DFT results

YTiO3F (space group C2/m) | r²SCAN | average Bader volume of Y 12.9 Å3 | average Bader volume of Ti 7.0 Å3 | average Bader volume of O 14.9 Å3 | average Bader volume of F 16.6 Å3
AsTeSe3 (space group P21/m) | r2SCAN+rVV10 | average Bader volume of As 18.8 Å3 | average Bader volume of Te 26.4 Å3 | average Bader volume of Se 28.7 Å3
Cu2SiS3 (space group Imm2) | r²SCAN | average Bader volume of Cu 13.3 Å3 | average Bader volume of Si 6.7 Å3 | average Bader volume of S 23.8 Å3
Cs3AcBi2Te6 (space group C2/m) | r2SCAN+rVV10 | average Bader volume of Cs 41.2 Å3 | average Bader volume of Bi 27.2 Å3 | average Bader volume of Ac 28.0 Å3 | average Bader volume of Te 49.9 Å3
Sc4Pt2Ag (space group R-3m) | r²SCAN | average Bader volume of Sc 11.8 Å3 | average Bader volume of Pt 35.3 Å3 | average Bader volume of Ag 22.1 Å3
TlCuMnTe2Se (space group P21/m) | r2SCAN+rVV10 | average Bader volume of Tl 28.8 Å3 | average Bader volume of Cu 14.1 Å3 | average Bader volume of Mn 11.8 Å3 | average Bader volume of Te 34.1 Å3 | average Bader volume of Se 26.8 Å3
C10H12N4O (space group P2/c) | r2SCAN+rVV10 | average Bader volume of C 10.7 Å3 | average Bader volume of H 5.2 Å3 | average Bader volume of O 19.1 Å3 | average Bader volume of N 13.6 Å3
Mg-Ni-Sn compound MgNi4Sn (space group F-43m) | r²SCAN | average Bader volume of Mg 5.4 Å3 | average Bader volume of Ni 13.5 Å3 | average Bader volume of Sn 19.2 Å3
AuF5 (gold fluoride) (space group C2/c) | r2SCAN+rVV10 | average Bader volume of Au 11.9 Å3 | average Bader volume of F 13.9 Å3
C16H14N4O (space group P21) | r2SCAN+rVV10 | average Bader volume of C 11.2 Å3 | average Bader volume of H 6.1 Å3 | average Bader volume of O 14.4 Å3 | average Bader volume of N 12.1 Å3
HfCoRhPt (space group Pmmm) | r²SCAN | average Bader volume of Hf 11.7 Å3 | average Bader volume of Co 11.9 Å3 | average Bader volume of Rh 16.7 Å3 | average Bader volume of Pt 19.3 Å3
D019 Co3Ti | r²SCAN | average Bader volume of Ti 9.0 Å3 | average Bader volume of Co 12.5 Å3